According to ωB97M-V//ωB97X-D3(BJ), the gas-phase dissociation Co(CO)2(NO)(PMe3)⁺ → Co(CO)2(PMe3)⁺ + NO (remark: not checked against measurements; far from the other functionals; spin-contaminated) has a 0 K dissociation energy of 0.80 eV.